Calculated properties

GaCdAgTe<sub>3</sub> (Cm, #8), Cm-type order, 57% pairs of dissimilar atoms by DFT-r2SCAN => formation enthalpy -0.39 eV per atom
Eu<sub>2</sub>Cs<sub>2</sub>AsSb (P4mm, #99) by SevenNet-0 (machine-learned potential) (remark: doubtful: it relaxed to a cell whose proportions differ from the given one's by over 8%) => formation enthalpy -0.79 eV per atom
Cd3Pb4S3Se4 (R3m) by MACE-MPA-0 (machine-learned potential) => formation enthalpy -0.51 eV per atom
Al<sub>2</sub>MgP<sub>2</sub> (P6<sub>3</sub>/mmc, #194) by MACE-MPA-0 (machine-learned potential) => formation enthalpy -0.46 eV per atom
PdIrScB<sub>2</sub> (I-4m2, #119) by DFT (LDA) (remark: doubtful: it includes the strain energy of another functional's geometry) => formation enthalpy -0.60 eV per atom
monoclinic C₁₂H₈AgN₅S₃ (#5) by vdW-DF (remark: doubtful: it includes the strain energy of another functional's geometry) => formation enthalpy 0.13 eV per atom
SnAg<sub>7</sub> (Fmmm, #69) by rMS-RPBEl => formation enthalpy -0.03 eV per atom
BiI (Pm-3m, #221) by DFT (LDA) => formation enthalpy -0.32 eV per atom [experiment: BiI (C2/m): formation enthalpy = -13.33 kcal/mol, or -0.289 eV/atom (298 K)]